First-principles data

Task: estimate the PET-OMat-S (machine-learned potential) result for Co2IrW (space group Cmcm) (remark: without LO-TO splitting).
Answer: maximum zone-center phonon frequency (no LO-TO splitting) 268 cm⁻¹